Ru(0001)-(2×2)-O (0.25 ML, hcp sites), reaction SiMe3(NMe2) → C5H14NSi* + H* (by C-H scission, on the surface's metal atoms; SiMe3(NMe2) = (dimethylamino)trimethylsilane), 1.01 nm² cell, gas at 10 Pa; transition-state theory on optB88-vdW//r2SCAN+rVV10 (remark: r2SCAN+rVV10 missed its lab check on sticking probabilities); Arrhenius E_a of the reaction from the adsorbed state at 250 °C 0.31 eV; log10 of the rate constant from the adsorbed state in s⁻¹ at 250 °C 10.9; log10 k_r (reverse reaction, k_r in s⁻¹) at 250 °C 12.4; log10 of the reactive sticking coefficient at 250 °C 0.0
amorphous TiO2 surface with an OH density of 4.1 nm⁻², reaction OH* + AcOH → OAc* + H2O (AcOH = acetic acid), 1.46 nm² cell, gas at 10 Pa; transition-state theory on rev-vdW-DF2//r2SCAN+rVV10 (remark: this method missed its lab check on sticking probabilities; one patch of a glass that a learned potential made); Arrhenius E_a of the reaction from the adsorbed state at 250 °C 0.16 eV; log10 of the rate constant from the adsorbed state in s⁻¹ at 250 °C 11.2; log10 k_r (reverse reaction, k_r in s⁻¹) at 250 °C 12.9; log10 of the reactive sticking coefficient at 250 °C 0.0
amorphous Ta2O5 with 4.7 OH per nm², reaction [C6H5N]H* + HfCl4 → [C6H5N]HfCl3* + HCl at a full inhibitor layer of aniline (bound by aniline + OH* → C6H6N* + H2O; 3.9 per nm²), 1.27 nm² cell, gas at 10 Pa; transition-state theory on rev-vdW-DF2//r2SCAN+rVV10 (remark: not checked against measurements; one patch of a glass that a learned potential made; the slab has a lower form; with estimated vibrations); Arrhenius E_a of the reaction from the adsorbed state at 250 °C 2.05 eV; log10 of the rate constant from the adsorbed state in s⁻¹ at 250 °C -6.6; log10 k_r (reverse reaction, k_r in s⁻¹) at 250 °C 10.2; log10 of the reactive sticking coefficient at 250 °C -19.2
amorphous Si3N4 with 4.3×10¹⁴ cm⁻² NH2 and 4.3×10¹⁴ cm⁻² NH, reaction N-H* + Ru(acac)3 → N-Ru(acac)2* + Hacac (Ru(acac)3 = tris(acetylacetonato)ruthenium) at a full inhibitor layer of acetic acid (bound by AcOH + NH2* → C2H3O2* + NH3; 4.3 per nm²), 1.16 nm² cell, gas at 10 Pa; transition-state theory on HSE06-D3(BJ)//r2SCAN+rVV10 (remark: not checked against measurements; crowded by its periodic images; from a constrained structure, not a true saddle; its edge-sharing tetrahedra may be unusually reactive; one patch of a glass that a learned potential made; the slab has a lower form; with estimated vibrations); Arrhenius E_a of the reaction from the adsorbed state at 250 °C 4.26 eV; log10 of the rate constant from the adsorbed state in s⁻¹ at 250 °C -29.4
AlN(0001), with NH2 on three in four of the top Al atoms and NH3 on the rest, reaction N-H* + Hf(MeCp)2Me2 → N-Hf(MeCp)2Me* + CH4 (with that N pulled off the surface in the product's settled form, so that the unit has no bond to the surface; Hf(MeCp)2Me2 = dimethylbis(methylcyclopentadienyl)hafnium), 1.00 nm² cell, gas at 10 Pa; transition-state theory on HSE06-D3(BJ)//r2SCAN+rVV10 (remark: r2SCAN+rVV10 missed its lab check on sticking probabilities; the polar slab has an unscreened field; the saddle covers only part of the step); Arrhenius E_a of the reaction from the adsorbed state at 250 °C 2.16 eV; log10 of the rate constant from the adsorbed state in s⁻¹ at 250 °C -9.3; log10 of the reactive sticking coefficient at 250 °C -20.0
amorphous SiO2 surface with an OH density of 4.1 nm⁻², reaction [C2H3O2]* + MoOCl4 → Cl* + [C2H3O2]MoOCl3 at a full inhibitor layer of acetic acid (bound by AcOH + OH* → C2H3O2* + H2O; 3.4 per nm²), 1.45 nm² cell, gas at 10 Pa; transition-state theory on HSE06-D3(BJ)//r2SCAN+rVV10 (remark: not checked against measurements; an unconfirmed saddle; one patch of a glass that a learned potential made; the slab has a lower form; with estimated vibrations); Arrhenius E_a of the reaction from the adsorbed state at 400 °C 1.98 eV; log10 of the rate constant from the adsorbed state in s⁻¹ at 400 °C -1.6; log10 k_r (reverse reaction, k_r in s⁻¹) at 400 °C 3.9; log10 of the reactive sticking coefficient at 400 °C -11.6
W (110), bare, reaction HfCp(NMe2)3 → C11H22HfN3* + H* (by C-H scission; HfCp(NMe2)3 = (cyclopentadienyl)tris(dimethylamido)hafnium) at a full inhibitor layer of acetylacetone (enol) (bound by Hacac → C5H7O2* + ½ H2; 2.7 per nm²), less one molecule per cell,, 1.48 nm² cell, gas at 10 Pa; transition-state theory on optB88-vdW//r2SCAN+rVV10 (remark: not checked against measurements; with estimated vibrations); Arrhenius E_a of the reaction from the adsorbed state at 250 °C 1.19 eV; log10 of the rate constant from the adsorbed state in s⁻¹ at 250 °C 1.6; log10 k_r (reverse reaction, k_r in s⁻¹) at 250 °C 2.9; log10 of the reactive sticking coefficient at 250 °C -3.5
amorphous WO3 with an OH density of 4.1 nm⁻², as a model of native W oxide, reaction O-H* + Ru(EtCp)2 → O-Ru(EtCp)* + EtCpH (Ru(EtCp)2 = bis(ethylcyclopentadienyl)ruthenium), 1.46 nm² cell, gas at 10 Pa; transition-state theory on rev-vdW-DF2//r2SCAN+rVV10 (remark: this method missed its lab check on sticking probabilities; a lower path may exist; one patch of a glass that a learned potential made); Arrhenius E_a of the reaction from the adsorbed state at 250 °C 0.96 eV; log10 of the rate constant from the adsorbed state in s⁻¹ at 250 °C 3.5; log10 k_r (reverse reaction, k_r in s⁻¹) at 250 °C 11.3; log10 of the reactive sticking coefficient at 250 °C -8.1
hydroxylated m-ZrO2(-111) with 4.5 bridging OH/nm², reaction C4H9S* + H2O → BuSH + OH* at a full inhibitor layer of butanethiol (bound by BuSH + OH* → C4H9S* + H2O; 3.0 per nm²), 1.33 nm² cell, gas at 10 Pa; transition-state theory on rev-vdW-DF2//r2SCAN+rVV10 (remark: r2SCAN+rVV10 missed its lab check on layers' densities and losses); Arrhenius E_a of the reaction from the adsorbed state at 250 °C 0.45 eV; log10 of the rate constant from the adsorbed state in s⁻¹ at 250 °C 8.0; log10 k_r (reverse reaction, k_r in s⁻¹) at 250 °C 10.8; E_a,des of the gaseous product at 250 °C (Arrhenius) 0.83 eV; log10 k_des (k_des in s⁻¹) for the gaseous product at 250 °C 9.7; log10 of the reactive sticking coefficient at 250 °C -2.8
Cu (111), bare, reaction PhSH → SPh* + H* (by S-H scission; PhSH = benzenethiol), 0.88 nm² cell, gas at 10 Pa; transition-state theory on rev-vdW-DF2//r2SCAN+rVV10 (remark: this method missed its lab check on sticking probabilities); Arrhenius E_a of the reaction from the adsorbed state at 250 °C 0.34 eV; log10 of the rate constant from the adsorbed state in s⁻¹ at 250 °C 9.6; log10 k_r (reverse reaction, k_r in s⁻¹) at 250 °C 3.6; log10 of the reactive sticking coefficient at 250 °C -0.4
amorphous Al2O3 with 7.2 OH per nm², reaction O-H* + Hf(NMe2)4 → O-Hf(NMe2)3* + HNMe2 (Hf(NMe2)4 = tetrakis(dimethylamido)hafnium) at a full inhibitor layer of (dimethylamino)trimethylsilane (bound by SiMe3(NMe2) + H* → SiC3H9* + C2H7N; 2.7 per nm²), less one molecule per cell,, 1.11 nm² cell, gas at 10 Pa; transition-state theory on HSE06-D3(BJ)//r2SCAN+rVV10 (remark: not checked against measurements; one patch of a glass that a learned potential made; the slab has a lower form; with estimated vibrations); Arrhenius E_a of the reaction from the adsorbed state at 250 °C 0.30 eV; log10 of the rate constant from the adsorbed state in s⁻¹ at 250 °C 5.7; log10 k_r (reverse reaction, k_r in s⁻¹) at 250 °C 6.6; log10 of the reactive sticking coefficient at 250 °C -3.4
bare Mo(110), reaction [C4H9S]* + HfCl4 → Cl* + [C4H9S]HfCl3 at a full inhibitor layer of butanethiol (bound by BuSH → C4H9S* + ½ H2; 5.9 per nm²), 1.54 nm² cell, gas at 10 Pa; transition-state theory on r2SCAN+rVV10 (remark: not checked against measurements; from a constrained structure, not a true saddle; the top may be a constrained point on the way into the layer; with estimated vibrations); Arrhenius E_a of the reaction from the adsorbed state at 250 °C 3.07 eV; log₁₀ of the Arrhenius prefactor for the surface reaction starting from the adsorbed state, in s⁻¹, at 250 °C 12.1; log10 of the rate constant from the adsorbed state in s⁻¹ at 250 °C -17.5; log10 of the reactive sticking coefficient at 250 °C -31.7
amorphous HfO2 surface with an OH density of 6.7 nm⁻², reaction O-H* + HfCp(NMe2)3 → O-Hf(C5H5)(NMe2)2* + HNMe2 (HfCp(NMe2)3 = (cyclopentadienyl)tris(dimethylamido)hafnium) at a full inhibitor layer of (dimethylamino)trimethylsilane (bound by SiMe3(NMe2) + H* → SiC3H9* + C2H7N; 2.5 per nm²), 1.19 nm² cell, gas at 10 Pa; transition-state theory on HSE06-D3(BJ)//r2SCAN+rVV10 (remark: not checked against measurements; a surface atom is drawn up, over an unknown barrier; an unconfirmed saddle; one patch of a glass that a learned potential made; with estimated vibrations); Arrhenius E_a of the reaction from the adsorbed state at 250 °C 2.10 eV; log10 of the rate constant from the adsorbed state in s⁻¹ at 250 °C -12.1; log10 k_r (reverse reaction, k_r in s⁻¹) at 250 °C 6.3; log10 of the reactive sticking coefficient at 250 °C -23.1
4H-SiC(0001) surface with each outermost Si atom capped by a single H, reaction Si-H* + Ru(EtCp)2 → Si-Ru(EtCp)* + EtCpH (Ru(EtCp)2 = bis(ethylcyclopentadienyl)ruthenium), 0.98 nm² cell, gas at 10 Pa; transition-state theory on HSE06-D3(BJ)//r2SCAN+rVV10 (remark: r2SCAN+rVV10 missed its lab check on sticking probabilities; a lower path may exist; crowded by its periodic images; on the hexagonally stacked one of this polytype's two terraces; the saddle covers only part of the step; the saddle may be that of another motion); Arrhenius E_a of the reaction from the adsorbed state at 250 °C 3.55 eV; log10 of the rate constant from the adsorbed state in s⁻¹ at 250 °C -21.6
pristine TiN(100), reaction Hf(NMe2)4 → C8H23HfN4* + H* (by C-H scission, on the surface's metal atoms; Hf(NMe2)4 = tetrakis(dimethylamido)hafnium) at a full inhibitor layer of acetic acid (bound by AcOH → C2H3O2* + ½ H2; 5.6 per nm²), 1.78 nm² cell, gas at 10 Pa; transition-state theory on r2SCAN+rVV10 (remark: not checked against measurements; from a constrained structure, not a true saddle; its electronic state is in doubt; with estimated vibrations); Arrhenius E_a of the reaction from the adsorbed state at 250 °C 2.97 eV; log₁₀ of the Arrhenius prefactor for the surface reaction starting from the adsorbed state, in s⁻¹, at 250 °C 7.8; log10 of the rate constant from the adsorbed state in s⁻¹ at 250 °C -20.8
Cu2O(100) with a bridging OH density of 5.6 nm⁻², as a model of the native oxide on Cu, reaction O-H* + MoCl5 → O-MoCl4* + HCl at a full inhibitor layer of (dimethylamino)trimethylsilane (bound by SiMe3(NMe2) + H* → SiC3H9* + C2H7N; 2.8 per nm²), less one molecule per cell,, 1.43 nm² cell, gas at 10 Pa; transition-state theory on rev-vdW-DF2//r2SCAN+rVV10 (remark: not checked against measurements; with estimated vibrations); Arrhenius E_a of the reaction from the adsorbed state at 400 °C 0.81 eV; log10 of the rate constant from the adsorbed state in s⁻¹ at 400 °C 6.9; log10 k_r (reverse reaction, k_r in s⁻¹) at 400 °C 8.8; log10 of the reactive sticking coefficient at 400 °C 0.0
wurtzite CoO(0001) with 5.7 bridging OH per nm² (a model of cobalt's native oxide), carrying the product of MoCl5 → MoCl4* + Cl*, reaction MoCl4* + H2 → MoHCl3* + HCl, 1.40 nm² cell, gas at 10 Pa; transition-state theory on rev-vdW-DF2//r2SCAN+rVV10 (remark: not checked against measurements; a lower path may exist; a spin crossing wasn't calculated; the precursor's own reaction is doubtful; this method nearly closes the oxide's gap); Arrhenius E_a of the reaction from the adsorbed state at 250 °C 0.84 eV; log10 of the rate constant from the adsorbed state in s⁻¹ at 250 °C 4.6; log10 of the reactive sticking coefficient at 250 °C -12.6